According to r2SCAN+rVV10, the reaction Si-CH3 + HBr → Si-Br + CH4 of one molecule with one Si-CH3 bond in carbon-doped oxide (SiCOH) with two CH3 for every three Si (amorphous Si27C18O45H54 model) (in the activated complex, from one site chosen for its low-lying saddle point, scissile bond 1.85 Å, target Si with a first shell of 3 O and 1 C, leaving C with 3 H and 1 Si at 110°, 111° and 112° to the scissile bond) (remark: the glass is a bond-switching model) has an imaginary frequency (rest of the glass fixed) of 150 cm^-1, a Si–C distance (attacked atom to leaving atom) of 2.32 Å, a distance between the attacked Si and the Br of the molecule of 3.11 Å, a distance between the attacking molecule's bromine and the transferring hydrogen of 2.18 Å and a r(leaving C···transferred H) of 1.18 Å.